With GGA-PBEsol, we obtain for TiV3Si2C6 (space group P3m1) an enthalpy of formation of 0.1 eV atom⁻¹.

With AK13, we obtain for C18H24N2O4 (space group P-1) an orientationally averaged effective hole mass (harmonic average) of 2.272 mₑ.

With r²SCAN+D3(BJ), we obtain for HgO (space group P3221) (+1.5% biaxial strain in the (10-10) plane) a strain energy of 1.254 meV/atom and an average in-plane stress (tensile positive) of 0.980 GPa.

Calculations on VW (space group R-3m) with MACE-MPA-0 (machine-learned potential) yield an energy difference ΔE with respect to the Cmmm phase of 363.9 meV/atom.

With AM05, we obtain for Na2Se (disodium selenide) (space group Pn-3m) (lattice fixed to that of Ag2Se) an orientationally averaged effective hole mass (harmonic average) of 0.849 mₑ, an elastic modulus C11 of 27.55 GPa, an elastic modulus C12 of 44.64 GPa and an elastic modulus C44 of -7.26 GPa.

With GGA-PBEsol, we obtain for Cs4KCuO2Te (space group P4/mmm) a bulk modulus of 21 GPa.

With PET-OMAD-S (machine-learned potential), we obtain for Ge9Sn (space group I-4) a volume of 24 Å³/atom.

With GGA-PBEsol, we obtain for MnFe3Co (space group I4mm) (remark: doubtful) a mean density of states in a window of roughly ±0.2 eV centred on EF of 0.858 states/eV per atom and a spin polarisation near the Fermi level of 28.67 %.